| formula | symmetry | system | theory | surface energy σ [J/m²] |
|---|---|---|---|---|
| PdGa2 | Fm-3m, No. 225 | (331)-oriented surface | r2SCAN | 1.03 |
| LiTl2IrO6 | P21/c | (101) surface | r2SCAN | 0.83 |